DFT results

Task: estimate the r²SCAN result for a (110)-oriented AuMg2Sr surface (Cmcm) (16.4 Å film) (remark: doubtful).
Answer: density of states within about 0.2 eV of the Fermi energy 0.634 states/eV per atom